{"compound": "MgGeSe2", "space_group": "P-3m1", "method": "optB88-vdW", "V/N [Å3/atom]": 22.9}
{"compound": "Pb3GeSi6", "space_group": "R3m, No. 160", "method": "optB88-vdW", "V/N [Å3/atom]": 27.0}
{"compound": "YTiCu", "space_group": "P4/nmm, No. 129", "method": "DFT (PBEsol)", "V/N [Å3/atom]": 19.5}
{"compound": "ordered Ge0.4Si0.6", "space_group": "Cm, No. 8", "method": "DFT (PBEsol)", "V/N [Å3/atom]": 21.0}
{"compound": "VRhSn", "space_group": "F-43m, No. 216", "method": "B1WC", "V/N [Å3/atom]": 17.6}
{"compound": "HfZrRh2As2", "space_group": "P-4m2, No. 115", "method": "HSE06 hybrid DFT", "V/N [Å3/atom]": 18.3}
{"compound": "LaAlTe2", "space_group": "Pm", "system": "-3.6% uniaxial strain along [001]", "method": "DFT-LDA", "V/N [Å3/atom]": 27.0}
{"compound": "V8Ir", "space_group": "I4/mmm, No. 139", "method": "HSE06 hybrid DFT", "V/N [Å3/atom]": 13.0}
{"compound": "NbPtGa", "space_group": "F-43m, No. 216", "method": "r2SCAN meta-GGA", "V/N [Å3/atom]": 18.2}
{"compound": "Ni3Si", "space_group": "Pm-3m, No. 221", "method": "MACE-MPA-0 (machine-learned potential)", "V/N [Å3/atom]": 10.8}
{"compound": "AgCu2SbTe4", "space_group": "I-42m, No. 121", "method": "HSE06 hybrid DFT", "V/N [Å3/atom]": 29.8}
{"compound": "K2NaBi", "space_group": "P63/mmc, No. 194", "system": "-2% biaxial strain in the (0001) plane", "method": "r²SCAN+D3(BJ)-ATM", "V/N [Å3/atom]": 37.3}
{"compound": "ordered InSb0.75As0.25", "space_group": "P3m1, No. 156", "method": "PET-OMat-S (machine-learned potential)", "V/N [Å3/atom]": 34.8}
{"compound": "YNiSi", "space_group": "P63/mmc", "method": "DFT (PBEsol)", "V/N [Å3/atom]": 17.6}
{"compound": "TaNb2Cr2Mo", "space_group": "Cmmm, No. 65", "method": "MACE-MPA-0 (machine-learned potential)", "V/N [Å3/atom]": 15.6}
{"compound": "ZrPtPdAu", "space_group": "Pmmm, No. 47", "method": "DFT-LDA", "V/N [Å3/atom]": 16.3}